Simulation summary

When Mn4GaAlN2 (P-6m2) is calculated with optPBE-vdW, the cell volume per atom is 10.9 Å3/atom.
We ran PBEsol on ordered Hf0.75Zr0.25O2 (Amm2) (biaxial ε_∥ = +3%, (001) plane) and found that its cell volume per atom is 11.5 Å3/atom.
When Nb3C4 (Immm) is calculated with rMS-RPBEl, the cell volume per atom is 10.4 Å3/atom.
When Sc3Ta2N5O2 (I4/mmm) is calculated with r²SCAN, the cell volume per atom is 12.5 Å3/atom.
When HfFe6Ir (P4/mmm) is calculated with PBEsol, the cell volume per atom is 12.5 Å3/atom.
We ran PBEsol on Fe3Au2 (P4/mmm) and found that its cell volume per atom is 13.8 Å3/atom.
When Ba4TiRuO8 (Cmmm) (-1.5% uniaxial strain along [010]) is calculated with HSE06, the cell volume per atom is 15.1 Å3/atom.
When Na4CuP2 (R-3m) is calculated with MACE-MPA-0 (machine-learned potential), the cell volume per atom is 25.3 Å3/atom.